First-principles data

triclinic Al1 Cd1 Ga1 S1 Se3 in P1, +1% (001) biaxial strain; PBEsol (remark: without LO-TO splitting); maximum zone-center phonon frequency (no LO-TO splitting): 409 cm⁻¹
Sn2SSeTe2 in P3m1, -2% biaxial strain in the (0001) plane; optB86b-vdW; average DOS within approximately ±0.2 eV of the Fermi level: 0.382 states/eV per atom
monoclinic Al2 C1 Fe2 La2 in C2/m, -0.8% (001) biaxial strain; SevenNet-l3i5 (machine-learned potential); lowest optical phonon frequency at Γ (imaginary shown as negative): 94.23 cm⁻¹
CaPdAu in Imma; optPBE-vdW; average DOS within approximately ±0.2 eV of the Fermi level: 0.320 states/eV per atom
Al2P in P-3m1; LDA; mean atomic volume: 16.3 Å³/atom
trigonal Br6 Cd1 Cs1 Ga1 in P312; mBEEF; mean atomic volume: 38.3 Å³/atom
orthorhombic Cd1 Te2 Zn1 in Pmm2, -1% (001) biaxial strain; bond-order (force field); lowest optical phonon frequency at Γ (imaginary shown as negative): 35.04 cm⁻¹
B8 aluminum phosphide; OFR2; average DOS within approximately ±0.2 eV of the Fermi level: 0.153 states/eV per atom; mean Fermi speed: 6.043 10⁵ m/s
cubic Al1 Cu1 Ir2 in Fm3̄m; r2SCAN; mass density: 14.98 g/cm^3; average nearest-neighbor distance ⟨dNN⟩: 2.576 Å; cell parameter a: 5.949 Å; mean distance between the iridium site and the 8 closest atoms: 2.576 Å
orthorhombic Cu2 Ge1 S2 Se1 in Imm2, +1% (001) biaxial strain; r2SCAN+D3(BJ)-ATM; mean atomic volume: 19.2 Å³/atom
CaTiGa in P4/nmm, on the lattice of CaScGa; r2SCAN; average DOS within approximately ±0.2 eV of the Fermi level: 0.587 states/eV per atom; polarization-averaged intraband plasma energy: 2.293 eV; ħω_p,ab: 2.534 eV; Drude plasma frequency for light polarized along c: 1.712 eV; mean ρ0 × λ over crystal directions: 28.78 10⁻¹⁶ Ω m²; in-plane ρ0 × λ (⊥ c): 23.17 10⁻¹⁶ Ω m²
tetragonal Ag1 Ga1 Pt2 in P4/mmm; PET-OMAD-S (machine-learned potential); E_f: -0.40 eV atom⁻¹
hexagonal Ba1 Rh2 Zn3 in P6/mmm; LDA; average DOS within approximately ±0.2 eV of the Fermi level: 0.303 states/eV per atom
tetragonal Ga1 In1 Ir2 in P4/mmm; mBEEF (remark: doubtful); mean Fermi speed: 8.259 10⁵ m/s
tetragonal Cu2 Lu1 O2 Sc1 Te2 in P4mm; MACE-MPA-0 (machine-learned potential) (remark: without LO-TO splitting); maximum zone-center phonon frequency (no LO-TO splitting): 461 cm⁻¹
hexagonal Co1 Mo1 N2 in P6₃mc; MS-PBEl; magnetization M: 0.66 μB per atom